{"formula": "CH3C(C)CH2* -> CH3C(C)CH* + H* on γ-TiAl(110) with Al termination", "xc": "optB88-vdW//rev-vdW-DF2", "remark": "not checked against measurements", "reaction energy with each species adsorbed separately [eV]": -0.41}
{"formula": "amorphous Si2N2O with NH2, OH and NH surface densities of 1.7, 3.4 and 3.4 nm⁻², respectively", "case": "etch step (*NH)2(*O)SiF + H2O(g) → (*NH)(*O)SiF(OH) + *NH2 (H2O breaking the Si-N back bond), Si–F = 1.59 Å, Si–O = 1.64 Å and Si–N = 1.69/1.71 Å at the reacting Si before scission of its 1.71 Å bond, 1.18 nm² supercell", "xc": "r2SCAN+rVV10", "remark": "not checked against measurements; its edge-sharing tetrahedra may be unusually reactive; one patch of a glass that a learned potential made; one site of one small amorphous model; the surface is metastable, as it has a lower form", "energy change on forming the product from the separated reactants [eV]": -1.07}
{"formula": "the reaction CH3C(CH2)NCCHN* → CH2C(CH2)NCCHN* + H* on Ni-terminated δ-Ni2Si(100) (axes b < a < c)", "xc": "optB88-vdW//rev-vdW-DF2", "remark": "not checked against measurements", "reaction energy with each species adsorbed separately [eV]": 0.30}
{"formula": "methylated a-SiO2 (SiOCH model) with 2.8 Si-CH3 and 1.4 OH per nm²", "case": "reaction O-H* + RuCpEt(CO)2 → O-Ru(C5H5)(CO)2* + C2H6 (RuCpEt(CO)2 = dicarbonyl(cyclopentadienyl)(ethyl)ruthenium) at a full inhibitor layer of bis(dimethylamino)dimethylsilane (bound by SiMe2(NMe2)2 + H* → SiC4H12N* + C2H7N; 0.7 per nm²), 1.45 nm² supercell", "xc": "rev-vdW-DF2//r2SCAN+rVV10", "remark": "not checked against measurements; one patch of a glass that a learned potential made; the separated products may be too high; the slab may have a lower form", "net reaction energy with reactants and products at infinite separation [eV]": 0.16}